Formula, Space group, Method, Formation energy [eV/atom]
Ni6SbTa, Cmmm, DFT (PBEsol), -0.25
Cu3Ti5, Im-3m, DFT (LDA), -0.01